* slab model of the monoclinic HfO2 (010) surface (P21/c, free-standing, 6 cation layers), with 2 H2O taken up on each face per 26 Å² cell: one-shot HSE06 on r²SCAN+rVV10 orbitals and geometries (remark: the same calculation in r2SCAN+rVV10 missed its lab check) specific surface energy (mean of both faces, relative to the crystal and free H2O at 0 K) -0.11 J m-2, energy of adsorption on the initially bare film, per H2O (negative when energetically favoured) -1.267 eV
* tetragonal GeO2, yttrium on the germanium site (Y_Ge), in its lowest form at each charge: HSEsol (remark: the supercell may bias an open shell's anisotropy; not checked against measurements) biaxial strain coefficient of the formation energy, (001) plane, tensile strain positive, charge state q = 0 -266 meV/%, strain derivative of the defect formation energy under uniaxial tension along [100], charge state 0 -69 meV/%
* V_O in an W(110)/m-HfO2(010)/W(110) stack with 5.6 extra O atoms per nm², 6.5 Å from the electrode's outer plane at interface 1, in the monoclinic HfO2, at a site bonded to 3 Hf, 9.4×10¹³ per cm²: LAK (remark: one site in one model; another charge is nearly as low) charge state at the electrode Fermi level 0.00 e, defect-induced gain in Bader electrons of the electrode 0.01
* the reaction H2O* → OH* + H* on W(110): RPBE//rev-vdW-DF2 (remark: not checked against measurements) reaction energy relative to isolated adsorbed species, without coadsorbate interactions -1.08 eV
* 4H-CSi, silicon self-interstitial (Si_i), 4H polytype, charge +3, spin 1/2, about C3v symmetry, nucleus: C with 4 Si at 1.88 to 1.90 Å, 4.47 Å from the atom with the most spin: HSE06 hybrid DFT (remark: this charge is never the stable one) principal ¹³C hyperfine coupling constant of smallest magnitude 5.54 MHz, ¹³C hyperfine tensor eigenvalue with the second-largest absolute value 5.54 MHz, largest-magnitude principal value of the ¹³C hyperfine tensor 6.51 MHz, part of the ¹³C hyperfine constant a_iso due to core-electron spin polarization 0.09 MHz
* amorphous In-Ga mixed oxide with a molar In-to-Ga ratio of 3:1, In atom (neighbours O at 2.02, 2.10, 2.16, 2.21 and 2.28 Å; nearest metal In at 2.97 Å; 4.62 Å from the defect) at an O vacancy (charge +1; the missing O was bonded to 2 In and 1 Ga; nearest metals Ga at 1.8 Å, In at 2.5 Å, In at 2.6 Å, Ga at 2.9 Å and In at 3.6 Å): LAK on r²SCAN geometries (remark: a learned potential made the glass; it may ionize in a larger cell; this form is never the stable one in HSE06) s-orbital spin population in the atom's PAW sphere 0.002 electrons, np↑ − np↓ within the atomic PAW sphere 0.000 electrons, d-orbital spin population in the atom's PAW sphere 0.000 electrons
* gas-phase reaction CH3C(O)OH + Si(NH2)4 → NH3 + Si(NH2)3(OC(O)(CH3)), second reactant: a molecular model of an amino group; surface modeled: silicon nitride: ωB97X-D3(BJ) first reactant's reacting H–O bond length 0.97 Å, Mayer bond order (MBO) of the reactive H–O bond in the first reactant 0.95, d(Si–N) of the reacting bond in the second reactant 1.72 Å, Mayer bond order of the reacting Si-N bond in the second reactant 1.18, Hirshfeld charge on Si in the second reactant 0.46 e
* amorphous InGaZnO4 of low density (4.75 g/cm³), Ga atom (bonded to 4 O; 3.66 Å from the defect) at interstitial H (charge -1; as H on metal; nearest metals In at 1.8 Å, Ga at 3.0 Å, Ga at 3.0 Å, In at 3.0 Å and Zn at 3.1 Å): r2SCAN meta-GGA (remark: such values missed their lab check; a learned potential made the glass; usually not the lowest form at this charge) nuclear quadrupole coupling constant C_Q of ⁷¹Ga 19.7 MHz, ηQ 0.70
* bare tetragonal SrTiO3(001), TiO2-ended: HSE06 ΔSCF on r²SCAN+rVV10 geometries (remark: its lab check passed, but had no case like this; the real surface's full reconstruction is left out; its calibration, in a metal, may not carry over) Sr 3d5/2 core-level binding energy of an interior atom about 4 Å below the surface (relative to vacuum, calibrated against one experimental peak) 137.60 eV, Ti 2p3/2 core-level binding energy of an interior atom about 4 Å below the surface (relative to vacuum, calibrated against one experimental peak) 462.35 eV
* tetragonal (P42/nmc) Hf0.5Zr0.5O2 with Al on 6.25% of the cation sites and Ta on 6.25% of the cation sites, clamped to the polar phase's (001) plane at -2% biaxial strain, in its own lowest orientation, one quasi-random Hf14Zr14Al2Ta2O64 cell: DFT (PBEsol) (remark: the same calculation in r2SCAN+rVV10 missed its lab check; the tetragonal cell is distorted, and is tetragonal only on average) mean static dielectric constant at fixed strain 28.7, mechanically clamped static dielectric constant in the film's thickness direction, with the fourfold axis in that direction 18.4, smallest principal component of the clamped static dielectric tensor 18.4, intermediate principal static dielectric constant at constant strain 29.7, maximum principal value of the clamped static dielectric tensor (constant strain) 38.0
* hydroxylated anatase TiO2(001), with 4.7 terminal OH per nm², after replacing 4.7 OH per nm² by F, 1.28 nm² cell: r²SCAN+rVV10 Q_Bader (mean) of added F bound to 1 Ti -0.60 e, mean F-Ti bond distance for added F coordinated to 1 Ti 1.750 Å
* cubic Ir (Fm-3m, no. 225), unsupported 1.16-nm-thick nanosheet with (100) faces, made, 6 atomic layers, with 6.7 Cl atoms/nm² adsorbed in an ordered layer on the top face, 300 K, current along [011]: r2SCAN meta-GGA (remark: not checked against measurements) ballistic conductance per unit width at E − EF = -0.2 eV 19.9 G₀/nm, ballistic conductance per unit width at E − EF = -0.1 eV 18.1 G₀/nm, ballistic conductance per unit width at E − EF = +0.1 eV 17.2 G₀/nm, ballistic conductance per unit width at E − EF = +0.2 eV 17.0 G₀/nm
* gaseous GaO, name: gallium monoxide: B2GP-PLYP-D3(BJ)//ωB97X-D3(BJ) (remark: not checked against measurements) IE_v 10.02 eV, AIE 9.83 eV, vertical electron affinity 2.76 eV, VDE of the anion 2.76 eV
* TiN(111), with a full layer of O in the places of the next N, and H on one O in three, reaction O-[C5H13O2Si]* + MoCl5 → O-MoCl4* + [C5H13O2Si]Cl at a full inhibitor layer of trimethoxy(propyl)silane (bound by Si(nPr)(OMe)3 + H* → SiC5H13O2* + CH4O; 1.8 per nm²), 1.62 nm² cell, gas at 10 Pa: transition-state theory on optB88-vdW//r²SCAN+rVV10 (remark: not checked against measurements; each molecule is taken to wait as the bound ion; the adsorbed precursor is ionized, so this holds only at about one per cell; with estimated vibrations) log10 of the site-normalized net reaction rate in s⁻¹ at 250 °C, with competing channels neglected -8.2, log10 of the site-normalized net reaction rate in s⁻¹ at 400 °C, with competing channels neglected -3.7, log10 of the site-normalized net reaction rate in s⁻¹ at 550 °C, with competing channels neglected -2.8
* polar orthorhombic (Pca21) ZrO2 with Ge on 6.25% of the cation sites, (001) film at +1% biaxial strain, one quasi-random Zr30Ge2O64 cell, lowest unconstrained path found for polarization reversal in 32 formula units: HSE06 on r²SCAN+rVV10 geometries (remark: not checked against measurements) polarization switching barrier 4.6 meV per formula unit
* one extra In atom in 7% F fluorosilicate glass (SiOF), charge +1, mean over cells: r2SCAN meta-GGA (remark: the glass is a bond-switching model) q_Bader(In) at the starting point of migration 0.95 e, total magnetic moment in the initial state of migration 0 μ_B, d_min(In–X), X = any atom, migration initial state 2.73 Å, strain energy of the glass in the initial state of migration 0.23 eV